Task: estimate the WC result for CaSSeSn in I-4m2.
Answer: enthalpy of mixing ΔH_mix from the P4/mmm end members CaSnS2 and CaSnSe2 9.098 meV/atom